{"compound": "C₈H₆BrN", "space_group": "P1̄, No. 2", "method": "r2SCAN+D3(BJ)", "remark": "doubtful", "hole mass (harmonic mean over directions) [m_e]": 3.353}
{"compound": "ordered Al₀.₅Ga₀.₅PTe₂Se₂", "space_group": "P1, No. 1", "system": "+1% [100] uniaxial strain", "method": "HISS", "remark": "doubtful", "hole mass (harmonic mean over directions) [m_e]": 0.527}
{"compound": "RbIF", "space_group": "I4/mmm, No. 139", "method": "LDA", "hole mass (harmonic mean over directions) [m_e]": 0.991}
{"compound": "LiSb₃O₄Cl₂", "space_group": "Amm2, No. 38", "method": "r2SCAN+D4", "hole mass (harmonic mean over directions) [m_e]": 0.856}
{"compound": "NaLi₂Rh₃S₆", "space_group": "R3̄, No. 148", "system": "+1.6% [0001] uniaxial strain", "method": "GLLB-SC", "hole mass (harmonic mean over directions) [m_e]": 1.490}
{"compound": "Ag₃TaSSe₃", "space_group": "R3m, No. 160", "system": "-1% biaxial strain parallel to (112̄0)", "method": "PBEsol", "hole mass (harmonic mean over directions) [m_e]": 0.614, "energy relative to the unstrained cell [meV/atom]": 0.870, "mean in-plane stress, positive in tension [GPa]": -0.467}
{"compound": "As2OS2", "space_group": "C2/m", "method": "rev-vdW-DF2", "remark": "doubtful", "hole mass (harmonic mean over directions) [m_e]": 0.976}
{"compound": "C₁₀H₁₀O₂S₂", "space_group": "C2/c, No. 15", "system": "+1.5% biaxial strain parallel to (010)", "method": "r2SCAN+D3(BJ)", "hole mass (harmonic mean over directions) [m_e]": 3.485, "energy relative to the unstrained cell [meV/atom]": 0.410, "mean in-plane stress, positive in tension [GPa]": 0.413}
{"compound": "C8H2Cl4O4", "space_group": "C2/m", "method": "rVV10", "remark": "doubtful", "hole mass (harmonic mean over directions) [m_e]": 4.471}
{"compound": "SrLaGaO4", "space_group": "I4mm", "system": "on the lattice of SrLaAlO4", "method": "TPSS", "remark": "doubtful", "hole mass (harmonic mean over directions) [m_e]": 0.849}
{"compound": "ordered Sb₂S₀.₅Se₁.₅Te", "space_group": "R3m, No. 160", "system": "-3% biaxial (0001) strain at constant perpendicular cell length", "method": "r2SCAN+rVV10", "remark": "doubtful: the gap is so narrow that the bands may be inverted", "hole mass (harmonic mean over directions) [m_e]": 0.397}
{"compound": "Ba₂Sr₄N₃H₃", "space_group": "C2/m, No. 12", "system": "+0.5% biaxial strain parallel to (010)", "method": "HSE06", "remark": "doubtful", "hole mass (harmonic mean over directions) [m_e]": 1.712}
{"compound": "CIN", "space_group": "P4/nmm, No. 129", "system": "using the CBrN cell parameters", "method": "r2SCAN+rVV10", "hole mass (harmonic mean over directions) [m_e]": 1.020}
{"compound": "Nb₃TeBr₇", "space_group": "P3m1, No. 156", "method": "LDA", "hole mass (harmonic mean over directions) [m_e]": 4.629}
{"compound": "Ga₂Al₅P₄As₃", "space_group": "R3m, No. 160", "method": "r²SCAN", "hole mass (harmonic mean over directions) [m_e]": 0.316}
{"compound": "double perovskite Cs₂AgAuCl₆", "space_group": "I4/mmm, No. 139", "system": "+1.6% [001] uniaxial strain", "method": "optB88-vdW", "hole mass (harmonic mean over directions) [m_e]": 0.364}
{"compound": "NaLiHfF₆", "space_group": "P312, No. 149", "method": "TPSS", "remark": "doubtful", "hole mass (harmonic mean over directions) [m_e]": 2.417}
{"compound": "Na₂CdGeS₄", "space_group": "I4̄2m, No. 121", "method": "PBEsol", "hole mass (harmonic mean over directions) [m_e]": 1.385, "shear modulus (Hill average) [GPa]": 6.90, "Young's modulus (Hill average) [GPa]": 19.57, "elastic constant C11 [GPa]": 47.24, "elastic constant C12 [GPa]": 40.27}
{"compound": "ZnAc₂O₄", "space_group": "I4/mmm, No. 139", "system": "+0.5% biaxial strain parallel to (001)", "method": "PBEsol", "hole mass (harmonic mean over directions) [m_e]": 0.685, "energy relative to the unstrained cell [meV/atom]": 0.478, "mean in-plane stress, positive in tension [GPa]": 1.196}
{"compound": "AgZnGaS3", "space_group": "Cm", "system": "-2% biaxial strain in the (001) plane", "method": "mBJ", "hole mass (harmonic mean over directions) [m_e]": 1.339}
{"compound": "MgSiO₃", "space_group": "P2₁/c, No. 14", "system": "+1% biaxial strain parallel to (100)", "method": "r2SCAN+D3(BJ)", "hole mass (harmonic mean over directions) [m_e]": 5.684, "energy relative to the unstrained cell [meV/atom]": 1.283, "mean in-plane stress, positive in tension [GPa]": 1.935}
{"compound": "IrBiSe", "space_group": "P213", "method": "GLLB-SC", "hole mass (harmonic mean over directions) [m_e]": 0.304}
{"compound": "C₁₂H₈AuN₅O₃", "space_group": "C2, No. 5", "method": "rVV10", "remark": "doubtful", "hole mass (harmonic mean over directions) [m_e]": 2.445}
{"compound": "Tl₂VSCl₅", "space_group": "I4mm, No. 107", "system": "using the Tl₂TaSCl₅ cell parameters", "method": "r²SCAN", "hole mass (harmonic mean over directions) [m_e]": 2.109}
{"compound": "Rb2K2MgP2", "space_group": "R-3m", "method": "r²SCAN", "hole mass (harmonic mean over directions) [m_e]": 2.174, "shear modulus (Hill average) [GPa]": 7.13, "Young's modulus (Hill average) [GPa]": 18.55, "elastic constant C11 [GPa]": 27.42, "elastic constant C12 [GPa]": 11.73}
{"compound": "3C-SiC", "system": "+2% biaxial (111) strain at constant perpendicular cell length", "method": "GFN1-xTB (tight binding)", "hole mass (harmonic mean over directions) [m_e]": 0.762, "energy relative to the unstrained cell [meV/atom]": 14.19, "mean in-plane stress, positive in tension [GPa]": 9.652, "lab value": "unstrained SiC (3C, F-43m): hole mass = 0.45 m_e"}
{"compound": "Lu₃SbO₃", "space_group": "C2/m, No. 12", "method": "r²SCAN", "hole mass (harmonic mean over directions) [m_e]": 0.301}
{"compound": "Sc2SnGeO5", "space_group": "P3m1", "method": "rev-vdW-DF2", "remark": "doubtful: the gap is so narrow that the bands may be inverted", "hole mass (harmonic mean over directions) [m_e]": 0.274}
{"compound": "NaCu₂VS₄", "space_group": "P4̄2m, No. 111", "system": "+2.4% [110] uniaxial strain", "method": "PBEsol", "remark": "doubtful", "hole mass (harmonic mean over directions) [m_e]": 0.806}
{"compound": "ordered TlAgSe₀.₅S₀.₅", "space_group": "Ima2, No. 46", "method": "PBEsol", "remark": "doubtful: the gap is so narrow that the bands may be inverted", "hole mass (harmonic mean over directions) [m_e]": 0.604}
{"compound": "Ba₂SnI₆", "space_group": "R3̄m, No. 166", "system": "using the Sr₂SnI₆ cell parameters", "method": "LDA", "remark": "doubtful", "hole mass (harmonic mean over directions) [m_e]": 1.742}
{"compound": "InAlN2", "space_group": "P-3m1", "method": "OFR2", "hole mass (harmonic mean over directions) [m_e]": 0.946}